## reactant complex of the gas-phase ligand exchange Ni(acac)2 + AlH(CH3)2 → NiH(acac) + Al(acac)(CH3)2, triplet; acac: acetylacetonate
r2SCAN-D4//ωB97X-D3(BJ) results
remark: not checked against measurements; a ground state's spin is unsure
ΔH(298 K) relative to separated reactants: -123.1 kJ mol⁻¹

## gas-phase In(C2H5)F2 + Zn(C2H5)2 ligand-exchange product complex before dissociation into In(C2H5)2F and Zn(C2H5)F, spin multiplicity 1
PBE0-D3(BJ)//ωB97X-D3(BJ) results
remark: not checked against measurements
ΔH(298 K) relative to separated reactants: -191.3 kJ mol⁻¹